Simulation summary

crystal; symmetry; theory; result
Hf2ScLu3C4; C2; DFT-PBEsol; compression modulus 131 GPa
Cd2Li2PAs; R3m; SevenNet-l3i5 (machine-learned potential); E_f -0.48 eV/atom